## CH<sub>3</sub>NC(CH<sub>3</sub>)NCH on Rh(111)
r2SCAN+rVV10//rev-vdW-DF2 results
remark: the same calculation in rev-vdW-DF2 missed its lab check; some starts fell apart, so it may be short-lived; the slab's lower magnetic state isn't used
E<sub>form</sub> (ref. CH<sub>4</sub>(g), NH<sub>3</sub>(g), H<sub>2</sub>(g)): 4.00 eV

## CH<sub>3</sub>C adsorbed on the Si-terminated (10-11) surface of hexagonal MoSi<sub>2</sub>
optB88-vdW//rev-vdW-DF2 results
remark: the same calculation in rev-vdW-DF2 missed its lab check
E<sub>form</sub> using CH<sub>4</sub> gas and H<sub>2</sub> gas as references: 1.65 eV

## interstitial molecular O<sub>2</sub> in amorphous indium zinc oxide (In:Zn = 5:1), relative to O<sub>2</sub> in the gas phase, Fermi level at the CBM, averaged over positions next to voids
HSE06 results
remark: a learned potential made the glass; not checked against measurements, and a related check on crystals missed; without dispersion
formation energy in charge state 0: 1.10 eV
formation energy in charge state -1: 0.70 eV
formation energy in charge state -2: 0.82 eV

## F interstitial in amorphous In-Ga-Zn-O (In:Ga:Zn = 2:1:1), site where it relaxes to a fluoride ion in the -1 charge state, F coordinated to Ga (2.05 Å) and In (2.41 Å), Fermi level at the CBM, relative to ½F<sub>2</sub>
HSE06 (relaxed in HSE06) results
remark: a learned potential made the glass; not checked against measurements; one site in one model
formation energy in charge state -1: -2.57 eV

## interstitial H near the interface of amorphous HfO2 on monolayer MoS2, 0.2 Å into the amorphous HfO2 from interface 1, bonded to 1 O at charge +1, bonded to 1 Hf at charge -1, Fermi level at the VBM of monolayer MoS2, against H2 molecules
r2SCAN+rVV10 results
remark: one site in one model; not checked against measurements
defect formation energy in charge state +1: -2.14 eV
defect formation energy in charge state -1: 2.45 eV

## interstitially incorporated N<sub>2</sub> molecule in amorphous InGaZnO<sub>4</sub> prepared by melt quenching at 270 K/ps, E<sub>F</sub> = E<sub>CBM</sub>, with respect to N<sub>2</sub>(g), site bordering a void, geometry at charge 0: N<sub>2</sub> molecule, one N with d(N–In) = 2.53 Å, the other without metal bonds
HSE06 (relaxed in HSE06) results
remark: a learned potential made the glass; not checked against measurements; without dispersion; one site in one model
formation energy in charge state 0: 0.60 eV

## interstitial O in amorphous In-Zn-O with an In/Zn atomic ratio of 1/1, at a site where it rests at charge 0 as a peroxide ion, with O bonded to Zn at 2.16 Å, In at 2.18 Å, In at 2.30 Å, and O bonded to Zn at 2.16 Å, In at 2.16 Å, In at 2.39 Å, Fermi level at the conduction band minimum, against ½O2
HSE06 (relaxed in HSE06) results
remark: a learned potential made the glass; not checked against measurements, and a related check on crystals missed; one site in one model
formation energy in charge state 0: 0.94 eV
formation energy in charge state -2: -0.51 eV

## V_Si near the interface of a pseudomorphic Si<sub>0.75</sub>Ge<sub>0.25</sub> epilayer on Si(001), 4.8 Å into the Si from interface 1, at a site bonded to 4 Si, Fermi level at the VBM of Si0.75Ge0.25, against Si
r2SCAN results
remark: one site in one model; not checked against measurements
defect formation energy in charge state +2: 4.42 eV
defect formation energy in charge state +1: 4.16 eV
defect formation energy in charge state 0: 3.99 eV
defect formation energy in charge state -1: 4.27 eV
defect formation energy in charge state -2: 4.67 eV